Calculated properties

thermal atomic layer deposition of Ir on Ir(211) using Ir(CH$_{2}$CHCH$_{2}$)$_{3}$, O$_{2}$ and H$_{2}$, pulsed in that order (doses: 10 Pa for 2 s then 100 Pa for 10 s then 100 Pa for 10 s, with 5 s purges) was studied in a mean-field microkinetic model on RPBE//rev-vdW-DF2 (worse than guessing on published processes) (remark: this model missed its lab check; every site acts as a step edge in the model; the precursor already loosens a ligand as it lands; the model has no sink for the precursor's carbon, so any that stays limits growth; self-limited growth), where its net Ir growth per cycle (100 °C) equals 1.6 atoms/nm².